LaIn2SbTe6 in Pm | rVV10 | shear modulus (Hill average) 10.00 GPa | Young's modulus (Hill average) 26.93 GPa | Poisson's ratio (Hill average) 0.346 | hole mass (harmonic mean over directions) 0.438 m_e
Ga4Al3As3Sb4 in R3m | PBEsol | shear modulus (Hill average) 32.22 GPa | Young's modulus (Hill average) 81.55 GPa | elastic constant C11 104.4 GPa | elastic constant C12 37.54 GPa | elastic constant C13 30.22 GPa | elastic constant C33 116.8 GPa
InAl2BAs4 in P3m1 | MACE-MPA-0 (machine-learned potential) | shear modulus (Hill average) 26.77 GPa | Young's modulus (Hill average) 71.23 GPa | elastic constant C11 107.4 GPa | elastic constant C12 57.95 GPa | elastic constant C13 40.23 GPa | elastic constant C33 139.2 GPa
NiAu4Li in P4/mmm | SevenNet-l3i5 (machine-learned potential) | shear modulus (Hill average) 16.10 GPa | Young's modulus (Hill average) 45.94 GPa | elastic constant C11 147.2 GPa | elastic constant C12 99.31 GPa | elastic constant C13 98.09 GPa | elastic constant C33 100.4 GPa
Ag2HgSiS3Te in Cm | PBEsol | shear modulus (Hill average) 16.34 GPa | Young's modulus (Hill average) 44.10 GPa | Poisson's ratio (Hill average) 0.350 | longitudinal speed of sound in a polycrystal 3.455 km/s | transverse speed of sound in a polycrystal 1.661 km/s
Rh2Al2Sn in P-3m1 | PET-OMat-S (machine-learned potential) | shear modulus (Hill average) 49.87 GPa | Young's modulus (Hill average) 133.2 GPa | elastic constant C11 206.9 GPa | elastic constant C12 93.73 GPa | elastic constant C13 98.08 GPa | elastic constant C33 217.3 GPa
Cd3Zn2S4Te in R3m | PET-MAD-S 1.6 (machine-learned potential) | shear modulus (Hill average) 19.36 GPa | Young's modulus (Hill average) 52.35 GPa | elastic constant C11 88.56 GPa | elastic constant C12 43.67 GPa | elastic constant C13 40.63 GPa | elastic constant C33 104.3 GPa
Cu2GaBTe4 in I-4 | PET-MAD-S 1.6 (machine-learned potential) | shear modulus (Hill average) 31.34 GPa | Young's modulus (Hill average) 79.80 GPa | elastic constant C11 85.89 GPa | elastic constant C12 45.45 GPa | elastic constant C13 45.08 GPa | elastic constant C33 84.21 GPa
CaMgTl2Br3Cl3 in P1 | MACE-MPA-0 (machine-learned potential) | shear modulus (Hill average) 10.24 GPa | Young's modulus (Hill average) 26.77 GPa | highest zone-centre vibration of the computed cell 264.3 cm⁻¹ | energy of mixing from CaMgTl2Cl6 and CaMgTl2Br6 in the R-3 structure -3.302 meV/atom | Poisson's ratio (Hill average) 0.307 | longitudinal speed of sound in a polycrystal 2.867 km/s
CuHg2InSe4 in I-42m | PET-OMat-S (machine-learned potential) | shear modulus (Hill average) 17.39 GPa | Young's modulus (Hill average) 46.40 GPa | elastic constant C11 59.55 GPa | elastic constant C12 39.20 GPa | elastic constant C13 40.38 GPa | elastic constant C33 59.79 GPa
K2CaI4 in C2/m | SevenNet-l3i5+D3(BJ) (machine-learned potential) (remark: doubtful: it relaxed to a cell whose proportions differ from the given one's by over 8%) | shear modulus (Hill average) 7.12 GPa | Young's modulus (Hill average) 18.29 GPa | highest zone-centre vibration of the computed cell 175.5 cm⁻¹ | Poisson's ratio (Hill average) 0.284 | longitudinal speed of sound in a polycrystal 2.525 km/s | transverse speed of sound in a polycrystal 1.386 km/s
Cs2SrSn2Se3S in Cm | PBEsol | shear modulus (Hill average) 10.97 GPa | Young's modulus (Hill average) 28.34 GPa | highest zone-centre vibration of the computed cell 228.2 cm⁻¹ | energy of mixing from Cs2SrSn2Se4 and Cs2SrSn2S4 in the C2/m structure 3.540 meV/atom | Poisson's ratio (Hill average) 0.291 | longitudinal speed of sound in a polycrystal 2.795 km/s